amorphous SiO2 with an OH coverage of 4.1 nm⁻², etch step (*O)SiF3 + H2O(g) → *OH + SiF3(OH)(g) (H2O breaking the last Si-O back bond; once the site has reacted with 2 HF), at a site where one Si atom starts bonded to F at 1.57, F at 1.57, F at 1.57, O at 1.59 Å, 1.45 nm² cell / rev-vdW-DF2//r2SCAN+rVV10 (remark: r2SCAN+rVV10 missed its lab check on barriers; one patch of a glass that a learned potential made; one site of one small amorphous model; the surface is metastable, as it has a lower form) / activation barrier relative to the adsorbed state: 1.44 eV / transition-state energy relative to the separated reactants: 0.63 eV / reverse reaction barrier with the products still adsorbed: 1.02 eV
otherwise adsorbate-free Si(001)-(2×1), reaction SiHCl* → Si* + HCl(g) (elimination from an adsorbed fragment; the group's Cl leaves with one of its own H atoms) bridging neighbouring atoms of two dimers in one row (Si and Si), 2.36 nm² cell / r2SCAN+rVV10 (remark: not checked against measurements; a state with two lone dangling bonds may have a lower, spin-polarized form; the products lie above the transition state; the saddle covers only part of the step) / barrier height: 1.06 eV / max(Ej − Ei) over all states i and later states j of the reaction path, including the desorbed state: 2.22 eV
amorphous HfO2 with an unpassivated surface, etch step PF3(g) → F (on 1 Hf) + PF2 (on 1 O) (PF3 breaking its P-F bond), 1.19 nm² cell / RPBE//r2SCAN+rVV10 (remark: not checked against measurements; a lower path may exist; one patch of a glass that a learned potential made) / activation barrier relative to the adsorbed state: 0.35 eV / transition-state energy relative to the separated reactants: 0.32 eV / Ea,rev: 1.49 eV
otherwise H-covered Si(110), reaction GeH4(g) → GeH3* + H* (dissociative adsorption) at two bonded surface atoms (bare Ge and bare Ge), 1.25 nm² cell / HSE06-D3(BJ)//r2SCAN+rVV10 with a CCSD(T) cluster correction (remark: r2SCAN+rVV10 missed its lab check on barriers) / activation barrier relative to the adsorbed state: 0.88 eV / transition-state energy relative to the separated reactants: 0.54 eV / reverse reaction barrier: 2.53 eV / overall energy barrier (largest rise from any state to a later one): 0.88 eV